Calculated properties

DFT-r2SCAN gives the Nb-Pd compound Nb₃Pd₂ (space group I4/mmm) a bandwidth of hyperbolic dispersion of 0.00 eV and an average interband contribution to Im(ε) in the 800–2500 nm range of 49.
DFT-r2SCAN predicts that the calcium boride CaB₄ (space group P4/mbm) has a bandwidth of hyperbolic dispersion of 0.00 eV and an average interband contribution to Im(ε) in the 800–2500 nm range of 5.7.
DFT-r2SCAN predicts that TiNi6Ga (space group P4/mmm) has a bandwidth of hyperbolic dispersion of 0.00 eV and an average interband contribution to Im(ε) in the 800–2500 nm range of 47.
DFT-r2SCAN predicts that the Ca-Cu-Sn compound Ca₈CuSn₂ (space group C2/m) has a bandwidth of hyperbolic dispersion of 0.00 eV and an average interband contribution to Im(ε) in the 800–2500 nm range of 24.
DFT-r2SCAN gives the lanthanum germanide LaGe₃ (space group Cmcm) a bandwidth of hyperbolic dispersion of 0.00 eV and an average interband contribution to Im(ε) in the 800–2500 nm range of 36.
r²SCAN+U gives the calcium iron oxide Ca₂FeO₄ (space group I4/mmm) a bandwidth of hyperbolic dispersion of 0.95 eV and an average interband contribution to Im(ε) in the 800–2500 nm range of 2.1.
r²SCAN+rVV10 gives Sn₂PTe (space group R-3m) a bandwidth of hyperbolic dispersion of 0.02 eV and an average interband contribution to Im(ε) in the 800–2500 nm range of 16.
DFT-r2SCAN gives the Sc-Mg-Pt-Ag compound Sc₅Mg₂Pt₂Ag (space group P4/mbm) a bandwidth of hyperbolic dispersion of 0.00 eV and an average interband contribution to Im(ε) in the 800–2500 nm range of 37.
DFT-r2SCAN gives Ti2MnPt (space group P4/mmm) a bandwidth of hyperbolic dispersion of 0.00 eV and an average interband contribution to Im(ε) in the 800–2500 nm range of 42.
DFT-r2SCAN predicts that the La-Ni-Ru compound La₃Ni₇Ru₂ (space group R-3m) has a bandwidth of hyperbolic dispersion of 0.00 eV and an average interband contribution to Im(ε) in the 800–2500 nm range of 60.
DFT-r2SCAN predicts that the Sc-Zr-Au-Zn compound ScZrAu₂Zn₂ (space group P-3m1) has a bandwidth of hyperbolic dispersion of 0.00 eV and an average interband contribution to Im(ε) in the 800–2500 nm range of 31.
DFT-r2SCAN gives the La-Pd-Ag-Sn compound La₂PdAg₃Sn₄ (space group P-4m2) a bandwidth of hyperbolic dispersion of 0.00 eV and an average interband contribution to Im(ε) in the 800–2500 nm range of 29.
DFT-r2SCAN predicts that the Ca-Mg-In compound Ca₃Mg₄In₄ (space group Immm) has a bandwidth of hyperbolic dispersion of 0.00 eV and an average interband contribution to Im(ε) in the 800–2500 nm range of 27.
DFT-r2SCAN gives the Ag-Al compound Ag₅Al₂ (space group Immm) a bandwidth of hyperbolic dispersion of 0.00 eV and an average interband contribution to Im(ε) in the 800–2500 nm range of 42.
DFT-r2SCAN predicts that the Sc-Ni-Zn compound Sc₃Ni₃Zn (space group Cmcm) has a bandwidth of hyperbolic dispersion of 0.00 eV and an average interband contribution to Im(ε) in the 800–2500 nm range of 41.
DFT-r2SCAN gives the praseodymium cobalt boride PrCo₄B (space group P6/mmm) a bandwidth of hyperbolic dispersion of 0.00 eV and an average interband contribution to Im(ε) in the 800–2500 nm range of 46.
DFT-r2SCAN predicts that the calcium nickel carbide Ca₂Ni₅C₃ (space group P4/mbm) has a bandwidth of hyperbolic dispersion of 0.00 eV and an average interband contribution to Im(ε) in the 800–2500 nm range of 28.
r²SCAN+rVV10 predicts that NiNTe (space group P2₁/c) has a bandwidth of hyperbolic dispersion of 0.30 eV and an average interband contribution to Im(ε) in the 800–2500 nm range of 8.9.
r²SCAN+rVV10 predicts that Y₅AsTe₅ (space group C2/m) has a bandwidth of hyperbolic dispersion of 0.00 eV and an average interband contribution to Im(ε) in the 800–2500 nm range of 4.2.
DFT-r2SCAN predicts that the Mg-In-Al compound Mg₇In₂Al₂ (space group C2/m) has a bandwidth of hyperbolic dispersion of 0.00 eV and an average interband contribution to Im(ε) in the 800–2500 nm range of 88.
r²SCAN+rVV10 predicts that La₆PtSe₂S₃ (space group C2/m) has a bandwidth of hyperbolic dispersion of 0.00 eV and an average interband contribution to Im(ε) in the 800–2500 nm range of 26.
DFT-r2SCAN gives Ca2Ni3B6 (space group Cmmm) a bandwidth of hyperbolic dispersion of 0.00 eV and an average interband contribution to Im(ε) in the 800–2500 nm range of 39.
DFT-r2SCAN predicts that the Mg-Cu-In compound Mg₂Cu₂In (space group P4/mbm) has a bandwidth of hyperbolic dispersion of 0.00 eV and an average interband contribution to Im(ε) in the 800–2500 nm range of 62.
DFT-r2SCAN predicts that the Zr-Au-Ga compound ZrAu₆Ga (space group C2/m) has a bandwidth of hyperbolic dispersion of 0.00 eV and an average interband contribution to Im(ε) in the 800–2500 nm range of 47.
DFT-r2SCAN gives Mg2Pd3Ag2 (space group R-3m) a bandwidth of hyperbolic dispersion of 0.00 eV and an average interband contribution to Im(ε) in the 800–2500 nm range of 30.
DFT-r2SCAN gives Ti10Sb7 (space group P-31m) a bandwidth of hyperbolic dispersion of 0.00 eV and an average interband contribution to Im(ε) in the 800–2500 nm range of 41.
DFT-r2SCAN predicts that RhPt2B (space group Cm) has a bandwidth of hyperbolic dispersion of 0.00 eV and an average interband contribution to Im(ε) in the 800–2500 nm range of 55.
r²SCAN+rVV10 predicts that the Ca-La-Cu compound CaLaCu (space group I4mm) has a bandwidth of hyperbolic dispersion of 0.00 eV and an average interband contribution to Im(ε) in the 800–2500 nm range of 36.
DFT-r2SCAN predicts that the Hf-V-Fe compound HfVFe (space group Imma) has a bandwidth of hyperbolic dispersion of 0.00 eV and an average interband contribution to Im(ε) in the 800–2500 nm range of 35.
DFT-r2SCAN gives the Y-Pt-Ga-Sn compound Y₂Pt₄GaSn₃ (space group P-4m2) a bandwidth of hyperbolic dispersion of 0.00 eV and an average interband contribution to Im(ε) in the 800–2500 nm range of 29.
DFT-r2SCAN gives the Ba-In-Ga compound BaIn₄Ga (space group Cmcm) a bandwidth of hyperbolic dispersion of 0.00 eV and an average interband contribution to Im(ε) in the 800–2500 nm range of 58.
DFT-r2SCAN predicts that the V-Ir compound V₅Ir (space group Cmmm) has a bandwidth of hyperbolic dispersion of 0.00 eV and an average interband contribution to Im(ε) in the 800–2500 nm range of 47.